DFT results

We ran r2SCAN on Ti3Ni2Al in Pmc21 and found that its ⟨V_Bader⟩(Ti) is 11.1 Å^3, its ⟨V_Bader⟩(Ni) is 20.5 Å^3 and its ⟨V_Bader⟩(Al) is 12.7 Å^3.

When Y4TiCo5 in P4/mmm, #123 is calculated with r2SCAN, the ρλ figure of merit along the worst transport axis is 21.5 ×10⁻¹⁶ Ω m² and the spin polarisation of the current is 23 %.

We ran r2SCAN on SrRhAgP in P4/nmm and found that its distance between the nearest rhodium and phosphorus atoms is 2.36 angstrom, its d_NN(Ag–Ag) is 2.76 angstrom and its distance between the nearest strontium and phosphorus atoms is 3.14 angstrom.

When Ti2Pd2Cu3 in C2/m, #12 is calculated with r2SCAN, the C11 is 255 GPa, the C12 is 145 GPa, the C13 is 117 GPa, the C22 is 202 GPa, the C23 is 169 GPa and the C33 is 197 GPa.

When Ag2MgSbSe4 in I-4, #82 is calculated with r²SCAN+rVV10, the absolute value of the nuclear quadrupole coupling constant of antimony is 14.7 MHz, the highest NQR transition frequency for Sb is 4.41 MHz, the principal EFG component V_zz at the Se site is 27.6 ×10²¹ V/m² and the selenium electric field gradient (EFG) asymmetry parameter is 0.09.

We ran HSE06 on aluminium vanadate (AlVO4) in I-4, #82 and found that its calculated min. direct gap is 5.18 eV and its calculated E_g^SOC is 5.01 eV.

We ran r²SCAN+rVV10 on Cs2KUS4 in P2/m, #10 and found that its average electron effective mass is 24.00 m₀.

When LaCu4Ga in Cmmm, #65 is calculated with r2SCAN, the d_NN(Cu–Cu) is 2.56 angstrom, the distance between the nearest copper and gallium atoms is 2.57 angstrom and the distance between the nearest lanthanum and copper atoms is 2.95 angstrom.